First-principles data

LAK on r²SCAN geometries gives the O atom (of those within 4 Å) whose 1s level changes most at an O vacancy holding two H (charge 0) in amorphous In-Ga-Zn oxide (In:Ga:Zn = 2:1:2) (remark: such values missed their lab check; a learned potential made the glass; some sites include a lasting rearrangement of the glass) a size of the quadrupole coupling C_Q of ¹⁷O (mean over 4 sites) of 2.92 MHz, a size of the quadrupole coupling C_Q of ¹⁷O (lowest of 4 sites) of 2.38 MHz, a size of the quadrupole coupling C_Q of ¹⁷O (highest of 4 sites) of 3.33 MHz and a scatter (1σ) of the size of the quadrupole coupling C_Q of ¹⁷O (over 4 sites) of 0.42 MHz.
r²SCAN predicts that the O atom (of those within 4 Å) whose 1s level changes most at an O vacancy holding two H (charge 0) in amorphous multicomponent oxide with In, Ga and Zn cations in a mole ratio of 1:1:4 (remark: such values missed their lab check; a learned potential made the glass; some sites include a lasting rearrangement of the glass) has a size of the quadrupole coupling C_Q of ¹⁷O (mean over 4 sites) of 2.39 MHz, a size of the quadrupole coupling C_Q of ¹⁷O (lowest of 4 sites) of 1.99 MHz, a size of the quadrupole coupling C_Q of ¹⁷O (highest of 4 sites) of 3.15 MHz and a scatter (1σ) of the size of the quadrupole coupling C_Q of ¹⁷O (over 4 sites) of 0.52 MHz.
r²SCAN predicts that a hydroxyl's O at an O vacancy holding two H (charge +2) in amorphous InGaZnO$_4$ generated with a cooling rate of 270 K/ps (remark: such values missed their lab check; a learned potential made the glass; some sites include a lasting rearrangement of the glass) has a size of the quadrupole coupling C_Q of ¹⁷O (mean over 8 sites) of 5.38 MHz, a size of the quadrupole coupling C_Q of ¹⁷O (lowest of 8 sites) of 4.12 MHz, a size of the quadrupole coupling C_Q of ¹⁷O (highest of 8 sites) of 6.17 MHz and a scatter (1σ) of the size of the quadrupole coupling C_Q of ¹⁷O (over 8 sites) of 0.75 MHz.